Calculated properties

CuGeO3 in P2_1/c, No. 14 | PBEsol (remark: doubtful: two programs disagree under PBEsol) | magnetization M: 0.20 Bohr magnetons per atom
InCrS3 in Cmc2_1, No. 36, two-dimensional crystal, 1-layer | HSE06 | magnetization M: 0.60 Bohr magnetons per atom
Ti5MnPt6 in Immm, No. 71 | BEEF-vdW | magnetization M: 0.19 Bohr magnetons per atom
NbFe2Te3 in P2_1/m, No. 11, two-dimensional crystal, 1-layer | LDA | magnetization M: 0.74 Bohr magnetons per atom
CoSi in R-3m, No. 166 | HSE12 | magnetization M: 0.48 Bohr magnetons per atom
V3S4 in C2/m, No. 12, (010) surface plane, slab thickness = 7.9 Å | SOGGA (remark: not the ground state; doubtful) | magnetization M: 0.58 Bohr magnetons per atom
Ba2CaRuFe2O9 in P-3m1, No. 164 | PBEsol+U | magnetization M: 0.79 Bohr magnetons per atom
Hf2Co6B, (111)-oriented film, approximately 9 Å thick, indexed in the ordered unit cell, with Fe on the outermost Co sites | PBEsol | magnetization M: 0.74 Bohr magnetons per atom
Mo2VO6 in P4_2/mnm, No. 136, (001) surface plane, slab thickness = 4.2 Å | HISS | magnetization M: 0.33 Bohr magnetons per atom
Nb2CoNi3 in P6_3/mmc, No. 194, (10-10) surface plane, slab thickness = 8.2 Å | PBEsol | magnetization M: 0.06 Bohr magnetons per atom
AuCrTe2 in R-3m, No. 166, (11-20) surface plane, slab thickness = 7.9 Å | HSE12s | magnetization M: 0.75 Bohr magnetons per atom
MnFe2F8 in I-42m, No. 121, (101) surface plane, slab thickness = 4.3 Å | HISS (remark: not the ground state) | magnetization M: 1.36 Bohr magnetons per atom
Fe2Pd3Ni in C2/m, No. 12 | BEEF-vdW | magnetization M: 1.27 Bohr magnetons per atom
UIr2Ge2 in P4/nmm, (100) surface, 4.1 Å film | PBEsol (remark: not the ground state) | magnetization M: 0.28 Bohr magnetons per atom
Ta2W, (001) film, about 10 Å thick, with V for the outermost Ta | LDA | magnetization M: 0.17 Bohr magnetons per atom
Ba3FeSn2O9 in P-3m1, No. 164 | r2SCAN+rVV10 | magnetization M: 0.27 Bohr magnetons per atom
Fe4PdNi5 in Pmmm | HSE03 | magnetization M: 1.64 Bohr magnetons per atom
Mn2GaGe in I4mm, No. 107 | r2SCAN | magnetization M: 1.70 Bohr magnetons per atom
Ti4RhAg, (110) film, about 8 Å thick, with Cu for the outermost Rh | HSE06 | magnetization M: 0.39 Bohr magnetons per atom
GeCr2VSeS5 in P1, No. 1 | r2SCAN | magnetization M: 0.76 Bohr magnetons per atom
VMnAl2 in F-43m, No. 216, (110) surface plane, slab thickness = 4.1 Å | LDA (remark: doubtful) | magnetization M: 0.51 Bohr magnetons per atom
Fe8Co2Si in C2/m, No. 12 | HSE06 | magnetization M: 2.41 Bohr magnetons per atom
perovskite YRuO3, (001) surface plane, slab thickness = 10.2 Å | PBEsol | magnetization M: 0.17 Bohr magnetons per atom
FeGeOSe in Pca2_1, No. 29 | vdW-DF-cx (remark: not the ground state) | magnetization M: 1.00 Bohr magnetons per atom